bare (111)-oriented platinum surface, surface Pt atom (bonded to 9 Pt, and to C of the adsorbate; 0.2 Å above the adsorbate-free surface's top heavy atom; one of 2 alike) beside intact adsorbed C2H4, adsorbate coverage of 0.94 per nm² by r2SCAN on r2SCAN+rVV10 geometries => atoms-in-molecules (AIM) charge on Pt in the ground state 0.05 e, net Bader charge of the core-ionized platinum atom, core-hole charge included 0.08 e